Simulation summary

the CpIr(C2H4)2/SiH2I2 thermal ALD process for IrSi on Si-terminated IrSi(011) (b < a < c) (doses: 10 Pa for 2 s then 100 Pa for 10 s, with 5 s purges) was studied in a mean-field microkinetic model on optB88-vdW//rev-vdW-DF2 (worse than guessing on published processes) (remark: this model missed its lab check; growth from the precursor alone may be false; the model has no sink for the precursor's carbon, so any that stays limits growth; some by-products' volatility is assumed; self-limited growth, off the film's composition, with solid SiC favoured), where its net Ir growth per cycle (300 °C) equals 3.3 atoms/nm² and its net Si growth per cycle (300 °C) equals 5.5 atoms/nm².
the thermal ALD cycle for NiSi2 on the Si-terminated (111) face of NiSi2 (first half-cycle Ni(acac)2, second half-cycle SiH3N(CH3)2) (doses: 10 Pa for 2 s then 100 Pa for 10 s, with 5 s purges, acac: acetylacetonate) was studied in a mean-field microkinetic model on rev-vdW-DF2 (worse than guessing on published processes) (remark: this model missed its lab check; the model has no sink for the precursor's carbon, so any that stays limits growth; saturation is unsure, as dense layers rebuild the surface; no growth of NiSi2, with solid SiO2 favoured; that may be false, as this functional puts deposition too far uphill; not yet steady), where its net Ni growth per cycle (100 °C) equals 0.00 atoms/nm² and its net Si growth per cycle (100 °C) equals 0.010 atoms/nm².
the loss of one F atom from adsorbed CH3F to the Mo(110) surface, leaving CH3* and F* was studied in rev-vdW-DF2, where its C-F distance in the transition state (breaking bond) equals 1.90 Å, its magnitude of the transition state's imaginary frequency (rigid slab) equals 499 cm-1, its net Bader charge on the adsorbate in the transition state equals -0.37 e and its zero-point correction to the forward barrier equals -0.12 eV.
(1-ethyl-1,4-cyclohexadiene)(ethylbenzene)ruthenium adsorbed on a full inhibitor layer of butanal (bound by butanal → C4H8O*; 0.9 per nm²) on a-Si3N4 slab terminated by NH2 (4.3 nm⁻²) and NH (4.3 nm⁻²) (1.16 nm² cell, gas at 10 Pa) was studied in transition-state theory on optB88-vdW//r2SCAN+rVV10 (remark: not checked against measurements; one patch of a glass that a learned potential made; the slab has a lower form; with estimated vibrations), where its log10 of the equilibrium fractional coverage by the intact molecule, ignoring reactions (250 °C) equals -3.5.
An In atom (neighbours O at 2.08, 2.13, 2.14, 2.25, 2.27 and 2.36 Å; nearest metal Ga at 2.79 Å; 4.49 Å from the defect) at an O vacancy (charge +1; the missing O was bonded to 2 In and 2 Zn; nearest metals In at 1.9 Å, In at 2.2 Å, Zn at 2.4 Å, Zn at 3.1 Å and Zn at 3.6 Å) in amorphous InGaZnO4 with a low mass density of 5.53 g cm⁻³ was studied in LAK on r2SCAN geometries (remark: not checked against measurements; a learned potential made the glass; the isotropic part lacks core polarization; this form is never the stable one in HSE06), where its isotropic ¹¹⁵In hyperfine coupling equals 74.9 MHz, its principal ¹¹⁵In hyperfine value (smallest in size) equals 73.9 MHz, its principal ¹¹⁵In hyperfine value (middle in size) equals 74.4 MHz and its principal ¹¹⁵In hyperfine value (largest in size) equals 76.5 MHz.
rutile-structured TiO2 with 2 erbium substituted for titanium and 1 missing oxygen atom per 16 formula units (lowest arrangement found, stress-free, space group P1, the ideal rutile cell's axes a ≤ b) was studied in DFT (PBEsol) (remark: not checked against measurements; the rutile cell can't hold a distortion that may lower it; the cell is polar, so this may be a frozen ferroelectric's response; undoped rutile TiO2 comes out much too soft; includes local shifts around the defects), where its ionic polarization from formal charges equals 12.6 μC/cm².
Within CCSD(T)//PBE0-D3(BJ), the gas-phase reaction SiH3F → SiH2 + HF is found to have a reaction enthalpy at 298 K of 348.1 kJ/mol.
Within HSE06 on r2SCAN+rVV10 geometries, a rutile-type TiO2–SnO2 superlattice with (100) interfaces (1 and 3 cation planes in turn, stress-free, space group P2) (remark: not checked against measurements) is found to have a calculated band gap of 3.5 eV.
Phosphorus incorporated on the oxygen sublattice (PO) in alpha-Al2O3 (R-3c) (charge -1) was studied in DFT (PBEsol), where its on-site force constant of P (softest direction) equals 12.2 eV/Å², its on-site force constant of P (intermediate direction) equals 31.7 eV/Å² and its on-site force constant of P (stiffest direction) equals 44.0 eV/Å².
Within hybrid DFT (HSE06), N on O's site next to Ti on Hf's site in monoclinic HfO2 (P21/c) (in its lowest form at each charge) (remark: not checked against measurements) is found to have a change in formation energy at a hydrostatic volume change of -1.5% (charge -1, Fermi level at the valence band top) of -49 meV, a change in formation energy at a hydrostatic volume change of +1.5% (charge -1, Fermi level at the valence band top) of 66 meV, a change in formation energy at -2% biaxial strain in the (001) plane (charge -1, Fermi level at the valence band top) of -109 meV, a change in formation energy at +2% biaxial strain in the (001) plane (charge -1, Fermi level at the valence band top) of 122 meV, a change in formation energy at -1% strain under uniaxial stress along [100] (charge -1, Fermi level at the valence band top) of 17 meV and a change in formation energy at +1% strain under uniaxial stress along [100] (charge -1, Fermi level at the valence band top) of -13 meV.
Within LAK on r2SCAN geometries, F-43m InAs containing 2.8×10²⁰ cm⁻³ of Sn_In defects (1.56% of In sites) (periodic array of neutral dopants, at the undoped r2SCAN+rVV10 lattice, no spin-orbit coupling) (remark: the same calculation in HSE06 missed its lab check; the sampled k-points may miss some valleys) is found to have a rise of the absorption edge (undoped host with as many electrons in jellium) of 1.149 eV, an optical effective mass (undoped host with as many electrons in jellium) of 0.242 m_e and a unscreened plasma energy (undoped host with as many electrons in jellium) of 1.26 eV.
Within r2SCAN+rVV10, H2S adsorbed on hydroxylated bixbyite In2O3(111), with 3.4 bridging OH per nm² (coverage 0.56 per nm², intact) (remark: at best metastable, as a reacted form is lower in r2SCAN+rVV10) is found to have a net Bader charge on the adsorbate of -0.02 e and a vacuum level shift on adsorption of 0.31 eV.